Computed values

According to DFT-r2SCAN, MgAu3Ga (Pmmn) has an interband ε$_2$ at 0.5 eV of 80, an interband ε$_2$ at 0.75 eV of 43, an interband ε$_2$ at 1 eV of 26, an interband ε$_2$ at 1.25 eV of 18, an interband ε$_2$ at 1.5 eV of 13 and an interband ε$_2$ at 2 eV of 16.

According to DFT-r2SCAN, Zr$_5$BBi$_3$ (P6$_3$/mcm) has an interband ε$_2$ at 0.5 eV of 75, an interband ε$_2$ at 0.75 eV of 51, an interband ε$_2$ at 1 eV of 34, an interband ε$_2$ at 1.25 eV of 23, an interband ε$_2$ at 1.5 eV of 26 and an interband ε$_2$ at 2 eV of 22.